We ran DFT (r2SCAN) on Cl-covered fcc Rh(111), 4.0 Cl atoms nm⁻², random deposition followed by annealing (2-sample average, 100 Å² lateral cell) and found that its d_Rh-Cl (mean, added atom–substrate bonds) is 2.44 Å.